{"formula": "Si2Cl6 adsorbed on Sc/Si-terminated ScSi(010) (axes c < a < b)", "xc": "RPBE//rev-vdW-DF2", "remark": "the same calculation in rev-vdW-DF2 missed its lab check; some starts fell apart, so it may be short-lived", "adsorption energy (negative if bound) [eV]": -2.17, "formation energy (against HCl(g), SiH4(g) and H2(g)) [eV]": -6.18}
{"formula": "a single Hf adatom on bare AlN(10-10)", "xc": "transition-state theory on r2SCAN+rVV10", "remark": "this method missed its lab check on barriers; the adatom is metastable, as it's lower once it enters or rearranges the surface; assumes that the spin changes freely along the path", "rate per path of hopping in the easiest direction (25 °C) [s⁻¹]": 4.4e-06, "rate per path of hopping in the easiest direction (100 °C) [s⁻¹]": 0.020, "rate per path of hopping in the easiest direction (250 °C) [s⁻¹]": 290, "rate per path of hopping in the easiest direction (400 °C) [s⁻¹]": 60000}
{"formula": "the aqueous cleavage of the Si-N bond of Si(NH2)3-NHBH2 (a cluster model of SiBN) by HF2⁻", "case": "3 further explicit waters, etchant at 1 mol/L, associative path", "xc": "ωB97M-V/SMD//B3LYP-D4", "remark": "this method missed its lab check; probably overstates the barrier, as another protonated group would leave first; ωB97M-V's Si-N barriers are far below those from measured etch rates", "gas-phase electronic part of the Gibbs energy barrier at 25 °C [kJ/mol]": 19.7, "zero-point part of the Gibbs energy barrier at 25 °C [kJ/mol]": -21.7, "thermal enthalpy part of the Gibbs energy barrier at 25 °C [kJ/mol]": 1.6, "entropic (-TΔS) part of the Gibbs energy barrier at 25 °C [kJ/mol]": -3.0}
{"formula": "(0001)-oriented beta-Si₃N₄ with surface concentrations of 6.0 NH₂/nm2 and 6.0 NH/nm2", "case": "reaction N-H* + Si(NCO)4 → N-Si(NCO)3* + HNCO (first ligand exchange), 1.50 nm² supercell", "xc": "r2SCAN+rVV10", "remark": "this method missed its lab check on barriers", "activation barrier (from the adsorbed state) [eV]": 0.24, "transition-state energy (relative to the separated reactants) [eV]": -0.45, "reverse barrier (from the adsorbed products) [eV]": 0.60, "overall barrier (largest rise from any state to a later one, desorption included) [eV]": 0.53}
{"formula": "a-In–Ga–Zn–O with cation ratio In:Ga:Zn = 1:4:1", "case": "O atom (neighbours Ga at 1.91 Å (which has 5 O), Ga at 1.97 Å (6 O), Ga at 2.02 Å (5 O), Zn at 2.17 Å (5 O)), defect-free quenched configuration #7, spectral broadening 1 eV, measured ZnO peak used as the energy calibration standard", "xc": "r2SCAN with a full core hole", "remark": "not checked against measurements; a learned potential made the glass", "peak cross-section of the O K-edge absorption (1st of 2 peaks) [Mb]": 0.87, "peak cross-section of the O K-edge absorption (2nd of 2 peaks) [Mb]": 1.30}
{"formula": "pristine TiN(100) after an uptake of 5.6 H atoms nm⁻²", "case": "recoil ejection of TiH from the surface, kick along the outward surface normal applied to TiH as a unit, 4 Ti-N and 1 Ti-H surface bonds, Ti 2.19 Å beneath the topmost atom, 0.71 nm² supercell, T = 0 K", "xc": "RPBE on r2SCAN geometries", "remark": "not checked against measurements", "frozen-atom removal energy (to take neutral TiH far away with every atom frozen) [eV]": 7.16}
{"formula": "WC (tungsten monocarbide)", "sg": "No. 187", "case": "WC prototype, [101̄0] compression, all other stresses zero", "xc": "RPBE", "remark": "not checked against measurements; in r2SCAN an instability sets in before the peak", "ideal compressive strength (first peak of the true stress) [GPa]": 100.2, "engineering compressive strain at the peak stress [%]": 15.6}
{"formula": "(101) surface of α-cristobalite SiO₂ with 4.9 Q³ silanols/nm²", "case": "band of the torsion of OH bonded to Si (mixed with the bend of OH bonded to Ru; the higher in wavenumber of 2 such; one mode per cell) at the reacting site after the step O-Ru(C5H5)(CO)2* + H2O → O-Ru(OH)(CO)2* + CpH (earlier: RuCpEt(CO)2 binds at O-H and loses Et as C2H6), cell area 1.6 nm²", "xc": "rev-vdW-DF2", "remark": "not checked against measurements; the product may have lower forms", "infrared intensity (per cell, field normal to the surface) [km/mol]": 13}